Simulation summary

We ran PET-MAD-S 1.6 (machine-learned potential) on CsHg4As3 (P4/mmm, no. 123) (on the lattice of CsCd4As3) and found that its frequency of the lowest Γ-point optical mode (negative values denote imaginary frequencies) is -46.60 cm⁻¹. When GaAs (+4.5% uniaxial strain along [110], other dimensions held) is calculated with GFN1-xTB (tight binding), the frequency of the lowest Γ-point optical mode (negative values denote imaginary frequencies) is 184.5 cm⁻¹. When Mg7SeTe6 (R-3m) is calculated with PET-OMAD-S (machine-learned potential), the frequency of the lowest Γ-point optical mode (negative values denote imaginary frequencies) is 34.44 cm⁻¹. We ran DFT-PBEsol on B2 HfRu (Pm-3m, no. 221) (-2% biaxial strain in the (110) plane) and found that its frequency of the lowest Γ-point optical mode (negative values denote imaginary frequencies) is 170.1 cm⁻¹. When HfTi2SiO8 (C2/m, no. 12) is calculated with SevenNet-0+D3(BJ) (machine-learned potential), the frequency of the lowest Γ-point optical mode (negative values denote imaginary frequencies) is -118.3 cm⁻¹. We ran PET-OMAD-S (machine-learned potential) on a sheet of GaSe and found that its frequency of the lowest Γ-point optical mode (negative values denote imaginary frequencies) is 49.61 cm⁻¹. We ran DFT-PBE on Ge2STe (Pm, no. 6) (+1.6% biaxial strain in the (001) plane) and found that its frequency of the lowest Γ-point optical mode (negative values denote imaginary frequencies) is 55.38 cm⁻¹. We ran PET-OMAD-S (machine-learned potential) on NaMo3O9 (P6/mmm, no. 191) and found that its frequency of the lowest Γ-point optical mode (negative values denote imaginary frequencies) is -130.2 cm⁻¹. In experiments on unstrained AgCl (Fm-3m), the electronic permittivity is 3.97. In experiments on unstrained AgCl (face centered cubic, Fm-3m), the refractive index is 1.98 (at 10000 nm). We ran DFT (LDA) on rock-salt AgCl (+1% biaxial strain in the (001) plane) and found that its frequency of the lowest Γ-point optical mode (negative values denote imaginary frequencies) is 116.2 cm⁻¹, its mean clamped-ion dielectric constant is 5.815 and its direction-averaged n(0) is 2.411. We ran DFT-PBE on ZrHfO4 (P-4m2, no. 115) (+1.2% uniaxial strain along [110]) and found that its frequency of the lowest Γ-point optical mode (negative values denote imaginary frequencies) is 30.61 cm⁻¹ and its mean clamped-ion dielectric constant is 5.264. When CaPbTe2 (P4/mmm, no. 123) (+0.8% biaxial strain in the (001) plane) is calculated with DFT-PBE, the frequency of the lowest Γ-point optical mode (negative values denote imaginary frequencies) is 25.33 cm⁻¹. We ran DFT-PBEsol on Be3In (P-6m2, no. 187) (on the lattice of Be3Al) and found that its frequency of the lowest Γ-point optical mode (negative values denote imaginary frequencies) is 34.74 cm⁻¹.